- amorphous mixed oxide of indium, gallium and zinc in the atomic proportions 1:4:1, In atom (bonded to 5 O at 2.08 to 2.20 Å), defect-free, quenched sample 3: LAK on r2SCAN geometries (remark: such values missed their lab check, which had only other elements; a learned potential made the glass) nuclear quadrupole interaction constant C_Q(¹¹⁵In) 234 MHz
- aqueous [Ru(C₂H₇NO)₂(H₂O)₂]²⁺ ion, octahedral, singlet, ligand bound by 2 alcohol OH and 2 amine N, protonated at coordinated alcohol O ×2; ligand, in any protonation state: ethanolamine: ωB97M-V/SMD//B3LYP-D4 with no outer waters Ru–N(amine) Wiberg bond index 0.44, lowest Wiberg bond order from Ru to the ligand's alcohol OH 0.24, highest Wiberg bond order from Ru to the ligand's alcohol OH 0.29, minimum Ru–water Wiberg bond order 0.23, maximum Ru–OH₂ Wiberg bond index 0.28
- gas-phase oxidative addition Ru(Me-amd)2(CO) + SiH2Cl2 → Ru(Me-amd)2(SiH2Cl)Cl(CO), Me-amd: N,N'-dimethylacetamidinate: transition-state theory with Eckart tunneling on r2SCAN-D4//ωB97X-D3(BJ) (remark: the same calculation in ωB97M-V missed its lab check on rates; overstated, as the saddle lies below the reactants; may be far slower at low pressure; the pair may be trapped as a complex) base-10 logarithm of the limiting high-pressure rate constant k_∞ in cm³ molecule⁻¹ s⁻¹ at 100 °C -14.6, base-10 logarithm of the limiting high-pressure rate constant k_∞ in cm³ molecule⁻¹ s⁻¹ at 200 °C -15.0, base-10 logarithm of the limiting high-pressure rate constant k_∞ in cm³ molecule⁻¹ s⁻¹ at 300 °C -15.2, base-10 logarithm of the limiting high-pressure rate constant k_∞ in cm³ molecule⁻¹ s⁻¹ at 400 °C -15.3
- single Pt atom on free-standing monolayer 1H-TaS₂ with a single Ta vacancy, at the transition state for passing through: rev-vdW-DF2 deformation energy, E_def, of the 2D sheet 0.65 eV
- W (Im-3m), ordered Be-for-W substitution (1 per 16 W sites), neutral W15Be cell of symmetry Pm-3m, in tension along [100], other stresses relaxed: DFT-r2SCAN ε_trans (⊥ load, ⊥ [010]) at ε_axial = +15% -4.8 %, ε_trans (⊥ load, ⊥ [010]) at ε_axial = +17.5% -5.8 %
- 4H-SiC (P63mc), Mg on Si's site next to N on C's site, 4H polytype, charge -1, on the Si site with 4 C at 1.88 to 1.89 Å and the C site with 4 Si at 1.88 to 1.90 Å, atom: Mg with 3 C at 2.07 to 2.09 Å and 1 N at 2.09 Å, part of the defect: DFT-r2SCAN Mg Bader charge q (ground state) 1.57 e
- clean TiN(100), C atom (bonded to O and Ru, and to Ti of the surface; one of 2 alike) of intact adsorbed RuCpEt(CO)2, coverage 0.86 per nm²: PBEsol ΔSCF on r2SCAN+rVV10 geometries (remark: not checked against measurements) core-level C 1s binding-energy shift (relative to C bonded to O and Ru in gaseous RuCpEt(CO)2, after adding the adsorbate-free surface's work function) -4.27 eV
- bare Co(0001), ordered monolayer of the alkyne C20H38 (R-C≡CH → RCC* + ½ H2, R = octadecyl), 3.81 molecules per nm², 1 per cell: r2SCAN+rVV10 on rev-vdW-DF2 geometries (remark: not checked against measurements; uncertain by about 0.2 μB) Δμ_spin of the ferromagnetic slab (coated − uncoated) -0.3 μB per molecule
- gaseous Sc(iPr)Cl2, name: dichloro(isopropyl)scandium: binary-encounter-Bethe (BEB) theory on Hartree-Fock orbitals with an ωB97M-V threshold (remark: not checked against measurements) Maxwellian electron-impact ionization rate coefficient at T_e = 2 eV 4.2e-16 m³/s, Maxwellian electron-impact ionization rate coefficient at T_e = 3 eV 3.4e-15 m³/s, Maxwellian electron-impact ionization rate coefficient at T_e = 5 eV 2.3e-14 m³/s, Maxwellian electron-impact ionization rate coefficient at T_e = 10 eV 1.2e-13 m³/s
- F-43m GaSb host with magnesium incorporated at 1.56% of the gallium lattice positions (2.7×10²⁰ cm⁻³), periodic array of neutral dopants, at the undoped r2SCAN+rVV10 lattice, no spin-orbit coupling: LAK on r2SCAN geometries (remark: not checked against measurements) ratio of doped to pristine band group velocity at the Fermi level, with supercell folding corrected for 0.97, unfolded spectral weight at the Fermi level 96 %, Mg band character at E_F 0.3 %, projection of the pristine host band onto the atom the dopant replaces, at the Fermi surface 0.4 %
- reaction Mo(PhEt)2* → Mo(PhEt)* + PhEt* on Mo(110) precovered with 4.6 NH per nm², 1.75 nm² cell, PhEt: ethylbenzene: harmonic transition-state theory on r2SCAN+rVV10//rev-vdW-DF2 (remark: the same calculation in rev-vdW-DF2 missed its lab check on clean surfaces' barriers; the path may rise further; only an estimate, as no saddle converged; may be too fast, as any rise to the separated fragments isn't counted) log₁₀ of the forward rate constant k_f (s⁻¹) at 200 °C 1.2, log₁₀ of the forward rate constant k_f (s⁻¹) at 300 °C 3.2, log₁₀ of the forward rate constant k_f (s⁻¹) at 400 °C 4.5
- aqueous-phase ligand exchange between [B(H₃SiO₄)(OH)₂] and H₄SiO₄ yielding [B(H₃SiO₄)₂(OH)] + H₂O, ligand, in any protonation state: silicate: r2SCAN-D4/SMD//B3LYP-D4 with 12 explicit outer waters (remark: not checked against measurements, and ωB97M-V/SMD's mean absolute error on binding constants is 2.5 log units) log K value for the reaction at 25 °C -2.9